DFT results

ordered AlSb0.5As0.5 (space group #115), O(As), chemically ordered alloy / r²SCAN+rVV10 / distance from the O atom to its nearest neighbour, Al (charge -1): 1.84 Å / displacement of the O atom from the lattice site (charge -1): 0.91 Å